First-principles data

When 1T-niobium diselenide is calculated with rVV10, the average DOS within approximately ±0.2 eV of the Fermi level is 0.647 states/eV per atom and the ⟨v_F⟩ is 4.281 10⁵ m/s.